formula & space group & system & theory & average outward displacement of the defect's nearest neighbors [Å] & max. displacement of host atoms [Å] \\
\hline
trigonal In$_{2}$Ga$_{2}$SSe$_{3}$ & P3m1, No. 156 & neutral V$_{Se}$ center (site 3 of 3), 32-atom cell & PBE+D3(BJ) & -0.150 & 0.151 \\
TaWMoS6 & Cm & neutral W-on-S antisite (site 5 of 6), 27-atom cell & rev-vdW-DF2 & 0.004 & 0.154 \\
monoclinic InGa$_{3}$AlSb$_{5}$ & Cm, No. 8 & neutral V$_{Sb}$ center (next to 1 Al and 3 Ga), 30-atom cell & PBE & -0.336 & 0.675 \\
monoclinic Sn$_{5}$C$_{4}$Ge & Cm, No. 8 & neutral V$_{Sn}$ center (site 5 of 5), 30-atom cell & r2SCAN+rVV10 & 0.269 & 0.343 \\
hexagonal Ge$_{3}$Si$_{3}$N$_{8}$ & P$\bar{6}$, No. 174 & neutral V$_{Si}$ center, 42-atom cell & PBEsol & 0.084 & 0.215 \\
WMoSi4 & Cmmm & neutral Si vacancy (next to 3 Mo, 5 Si and 2 W), 36-atom cell & PBE & -0.025 & 0.156 \\
orthorhombic InAl$_{2}$As$_{2}$Sb & Imm2, No. 44 & neutral Al$_{As}$ center (next to 2 Al and 2 In), 30-atom cell & r2SCAN & 0.034 & 0.144 \\
cubic TiGa$_{3}$ & Pm$\bar{3}$m, No. 221 & neutral V$_{Ti}$ center, 32-atom cell & r2SCAN & -0.077 & 0.077 \\
Hg2ZnTeS2 & Cm & neutral Hg-on-Te antisite, 30-atom cell & r2SCAN & 0.099 & 0.274 \\
orthorhombic CaCu$_{2}$O$_{3}$ & Pmmn, No. 59 & neutral V$_{Cu}$ center, 24-atom cell & PBE & 0.307 & 0.710 \\
monoclinic YNbO$_{4}$ & P2/c, No. 13 & neutral V$_{Nb}$ center, 24-atom cell & PBEsol & 0.240 & 0.658 \\
monoclinic Sr$_{2}$TiSnO$_{6}$ & C2/m, No. 12 & neutral V$_{Sr}$ center, 30-atom cell & PBE & 0.084 & 0.247 \\